{"compound": "Sr2HgPBi", "space_group": "P21/m", "method": "r2SCAN", "mean distance from the Hg site to its first shell of neighbours [Å]": 2.463}
{"compound": "monoclinic HgPbTe2", "space_group": "C2/m", "method": "r2SCAN", "mean distance from the Hg site to its first shell of neighbours [Å]": 3.020}